Simulation summary

| Formula | Symmetry | Case | Method | Remark | Em(ΔV/V0 = -1.5%, hydrostatic strain) [eV] | Em(ΔV/V0 = +1.5%, hydrostatic strain) [eV] | Em at -2% biaxial (001) in-plane strain, most favourable orientation [eV] | Em at +2% biaxial (001) in-plane strain, most favourable orientation [eV] | Em under [110] uniaxial stress at -1% strain (most favourable orientation) [eV] | Em under [110] uniaxial stress at +1% strain (most favourable orientation) [eV] |
|---|---|---|---|---|---|---|---|---|---|---|
| cubic Y2O3 | Ia-3 | Ga migration by the interstitial mechanism, path: the lowest for long-range travel, charge +3 | r²SCAN | not checked against measurements | 1.348 | 1.448 | 1.257 | 1.336 | 1.335 | 1.371 |